First-principles data

Formula; Symmetry; Case; Method; Remark; Result
hexagonal La₂O₃; -; Zr–Hf defect pair (Zr_{La}–Hf_{La}), charge +1, spin 1/2, about Cs symmetry, nucleus: La with 7 O at 2.39 to 2.83 Å, 5.09 Å from the atom with the most spin; PBEsol on HSE06 geometries; "this charge is never the stable one; the isotropic part lacks core polarization"; "¹³⁹La Fermi contact hyperfine coupling -4.72 MHz; ¹³⁹La dipolar hyperfine term A_dip (A∥ = A_iso + 2A_dip) 2.80 MHz"
6-cation-layer free-standing (0001) slab of hexagonal wurtzite ZnO (P63mc); -; (2×2) surface cell, NH₂⁻ on the positive face and H⁺ on the negative face, 4 of each added per 36 Å²; one-shot HSE06 on r²SCAN+rVV10 orbitals and geometries; "this method missed its lab check; some molecules are loosely bound and turn easily; sensitive to the arrangement of H; the k-mesh can miss a band edge"; "ionisation potential from the bulk valence band maximum at the positively polarised face 5.16 eV; bulk-referenced IP on the negative side of the polarization 5.28 eV"
GaP; -; Mg–Cd defect pair (Mg_{Ga}–Cd_{Ga}), charge -1, spin 1/2, about Cs symmetry, nucleus: Mg with 4 P at 2.45 to 2.49 Å, part of the defect, 2.49 Å from the atom with the most spin; PBEsol on HSE06 geometries; the isotropic part lacks core polarization; "isotropic HFCC of magnesium-25 0.62 MHz; b(²⁵Mg) = (A∥ − a)/2 -0.64 MHz"
W(NtBu)2(NMe2)2 adsorbed on a free monolayer of WSe2; -; adsorbed without dissociation, 0.66/nm²; r²SCAN+rVV10; -; "sum of the net atomic Bader charges over the adsorbate -0.02 e; adsorption-induced vacuum level shift -0.19 eV"
short-circuited CoSi₂/o-Hf₀.₅Zr₀.₅O₂/CoSi₂ heterostructure (polar Pca2_1 phase, Si-terminated electrodes, all layers (001)-oriented); -; 8 cation planes thick, ordered alloy, fluorite-type CoSi2 strained to fit the film, abrupt single-domain model, polarization counted from cubic fluorite, with 1/2 H added for each outermost cation at its top interface, polarized away from the top interface; r²SCAN+rVV10; "not checked against measurements; the electrode is strained by up to 5.1%"; out-of-plane E-field in the film (negative if depolarizing) 0.8 MV/cm
SiO₂ on a Si(001) substrate (model #2); -; Si dangling bond (backed by three Si, a centre of the Pb family) near the interface, 1.2 Å into the Si from interface 2, total charge 0, reaction: Si-H + NH3 → Si-NH2 + H2; RPBE; "one path at one site in one model; the bonds that change differ from those named; the products have a lower arrangement; not checked against measurements"; "activation energy for the reverse reaction, Ea,r 0.56 eV; reaction energy 1.28 eV"
F_O-doped Zn₂SnO₄ (P₄₁₂₂) at 3.12% site fraction, 1.5×10²¹ F/cm³; -; q = 0 dopants repeated periodically, site bonded to 3 Zn and 1 Sn, r2SCAN lattice constants of the undoped host, site point group 1, spin-orbit omitted; r²SCAN; "not checked against measurements; another form is close in energy, and other methods may prefer it"; "Fermi-surface band velocity as a fraction of the undoped band's, corrected for folding by the dopant superlattice 0.99; spectral weight of the band crossing EF after unfolding 98 %; contribution of fluorine orbitals to the band on the Fermi surface (FS) 1.2 %; site-projected band weight at the Fermi surface (replaced atom, before doping) 1.7 %"
Lu-doped antipolar orthorhombic Pbca HfO₂ with 6.25% Lu on the cation sites and 1.56% charge-compensating O vacancies on the O sites; -; lattice-matched to the polar phase's (111) plane under -2% biaxial strain, own minimum-energy orientation, cation disorder from a single Hf₃₀Lu₂O₆₃ SQS; LDA; not checked against measurements; total energy relative to the ferroelectric orthorhombic (Pca2_1) film -15.8 meV per formula unit
the reactant complex of the gas-phase protolysis W(NH2)Br4 + NH3 → W(NH2)2Br3 + HBr; -; doublet; r²SCAN-D4//ωB97X-D3(BJ); "not checked against measurements; strong spin-orbit coupling is left out"; ΔH_298 with respect to the isolated reactants -97.2 kJ/mol
Si–Ge bond oxidation by aqueous H₂O₂/HCl in the SiH(GeH₃)₂-GeH₃ cluster model of SiGe; -; one-step oxidation mechanism, with 3 additional explicit waters, etchant as a preformed complex at 1 M; ωB97M-V/SMD//B3LYP-D4; "this method missed its lab check; the change with temperature is unreliable; ωB97M-V's barriers for Ge and SiGe are far above those from measured etch rates"; "maximum Gibbs energy rise from the reactants or any minimum to a later transition state at 80 °C 151.3 kJ/mol; log10 of the pseudo-first-order Eyring rate constant per bond in s⁻¹ at 80 °C and 1 mol/L preassociated etchant -9.5"
amorphous In-Ga oxide (In:Ga = 1:5); -; O atom (bonded to 1 In and 2 Ga at 1.82 to 2.23 Å), defect-free, quenched sample 5; LAK on r²SCAN geometries; "such values missed their lab check; a learned potential made the glass"; oxygen-17 quadrupolar coupling C_Q 5.42 MHz
HfZrO4; Pc; Mn on Hf's site, polar orthorhombic phase, Hf and Zr in alternate (001) planes, charge 0, spin 3/2, about C1 symmetry, nucleus: Zr with 7 O at 2.03 to 2.31 Å, 3.38 Å from the atom with the most spin; HSE; -; "spin-up minus spin-down electron count in the atom's Voronoi cell 0.003 electrons; site-projected net spin of s character (PAW sphere) 0.001 electrons; d-projected spin magnetization within the atom's PAW sphere 0.001 electrons"
InP; -; vacancy–Si defect pair (V_{In}–Si_{In}), charge -1, C1 symmetry, local vibrational mode: the 3rd highest of 7; r²SCAN; a nearby empty level may soften the modes too much; Δω_harm (²⁸Si→³⁰Si at defect Si) -7.4 cm-1
gas-phase reaction HfH(OMe)3 → Hf(OMe)3 + H; -; -; a collision-limit estimate on ωB97M-V//PBE0-D3(BJ); not checked against measurements; "log10 of the upper-bound first-order rate constant (s⁻¹) in the high-pressure limit at 200 °C -20.1; log10 of the upper-bound first-order rate constant (s⁻¹) in the high-pressure limit at 300 °C -13.6; log10 of the upper-bound first-order rate constant (s⁻¹) in the high-pressure limit at 400 °C -9.0"
perovskite CaTiO3 with 1 Bi for Ca and 1 Na for Ca in 8 formula units; -; lowest arrangement found, stress-free, space group Pm; r²SCAN+rVV10; not checked against measurements; "average distance from Ca to its bonded neighbors 2.467 Å; minimum bond length around Ca 2.318 Å; effective number of nearest neighbors around Ca 7.7; maximum deviation of calcium from its ideal crystallographic position 0.29 Å; average distance from Bi to its bonded neighbors 2.462 Å; minimum bond length around Bi 2.361 Å"
tetragonal Al₃Hf; I4/mmm, #139; freestanding 0.81-nm-diameter nanowire oriented along the [100] direction, tI8 D0₂₂ lattice, 12 atoms per period along the axis, as Al₉Hf₃; PBEsol on rescaled r²SCAN geometries; functionals differ widely on its moments; maximum atomic magnetic moment 0.00 Bohr magnetons
aqueous Si-Ge scission with HF as the etching species (Si(GeH₃)(OH)F-GeH₃ cluster for SiGe); -; associative pathway, 3 additional explicit waters, etchant concentration 1 mol/L; r²SCAN-D4/SMD//B3LYP-D4; "this method missed its lab check; ωB97M-V's barriers for Ge and SiGe are far above those from measured etch rates"; "maximum Gibbs energy rise from the reactants or any minimum to a later transition state at 25 °C 56.3 kJ/mol; log10(k_Eyring/s⁻¹) per bond at 25 °C with 1 mol/L etchant 2.9"
amorphous indium gallium zinc oxide with an atomic ratio of In:Ga:Zn = 1:4:1; -; "O atom (bonded to 2 Ga and 2 Zn; 3.49 Å from the defect) at an O vacancy with one H 3.1 Å away (charge -1; as H on metal; the missing O was bonded to 3 Ga; the metals nearest to the vacant site are Ga at 1.6 Å, Ga at 2.3 Å, Ga at 2.6 Å, Ga at 3.0 Å and Zn at 3.2 Å)"; HSE06 on r²SCAN geometries; "such values missed their lab check; a learned potential made the glass; it may ionize in a larger cell; metals trap two of the electrons, and in HSE06 such forms are almost never as stable as charge +1; includes a lasting rearrangement of the glass"; oxygen-17 quadrupolar coupling C_Q 2.75 MHz
aqueous conversion of [Pb(C3H4N2)2(H2O)4]²⁺ (distorted pentagonal pyramidal, singlet, ligand bound by 2 ring N, protonated at ring N ×2) to [Pb(C3H4N2)2(H2O)2]²⁺ (seesaw, singlet, ligand bound by 2 ring N, protonated at ring N ×2); -; "balanced by liquid water; ligand, in any protonation state: pyrazole"; r²SCAN-D4/SMD//B3LYP-D4 with no outer waters; not checked against measurements; change in standard Gibbs free energy at 25 °C -7.5 kJ/mol
uncovered β-Ga₂O₃ (010) surface; -; ordered monolayer of the thiol C6H6S (R-SH → RS* + H*, R = phenyl, H* on a surface anion), 4.37 × 10¹⁴ molecules/cm², 3 per cell; BEEF-vdW on rev-vdW-DF2 geometries; "not checked against measurements; the uncoated surface has a lower, rebuilt form"; average reaction energy per adsorbate (uncoated surface and gas as reference, negative = favourable) -1.66 eV
amorphous In-Ga oxide (In:Ga = 1:2); -; O vacancy (charge +1); HSE06 on r²SCAN geometries; "not checked against measurements; a learned potential made the glass; such forms are almost never the stable ones; some sites may ionize in a larger cell"; "σ of the entire EPR pattern (In, Ga and H hfs), avg. of 28 sites 182.5 mT; square root of the second central moment of the full In, Ga and H EPR hyperfine pattern, minimum over 28 sites 50.1 mT; total In, Ga and H hyperfine broadening of the ESR signal (1σ), highest of 28 sites 670.2 mT; 1σ variation in the total rms hyperfine broadening of the ESR spectrum by In, Ga and H nuclei over 28 sites 151.8 mT"
B interstitial near the amorphous Al₂O₃/amorphous InGa₃Zn₂O₈ interface; -; 1.4 Å into the amorphous InGa3Zn2O8 from interface 2, bonded to 4 O at charge +3, bonded to 1 Ga + 2 O at charge +1; r²SCAN; "one site in one model; a metastable level in HSE06; the glass itself may hold the carrier; includes a wider rearrangement of the stack; the defect moves or rebonds away from this site; the same calculation in HSE06 missed its lab check"; +2/+1 CTL referenced to the VBM of amorphous InGa₃Zn₂O₈ 0.45 eV
hexagonal NTa; P6̄2m, #189; Al-for-N substitution; RPBE on r²SCAN geometries; "not checked against measurements; may not be converged with the cell's size"; solution energy of Al relative to bulk Al and N₂ 7.99 eV
tetragonal Al₂Cu; I4/mcm, #140; W-for-Al substitution, theta phase, supercell of 96 atoms when defect-free; r²SCAN; -; "shortest tungsten-aluminum distance 2.56 Å; off-center displacement of W 0.30 Å; coordination number of W 11; relaxation volume ΔV_rel -2.4 Å^3; algebraically smallest principal value of the double-force tensor -2.2 eV; intermediate eigenvalue of the elastic dipole tensor -1.7 eV"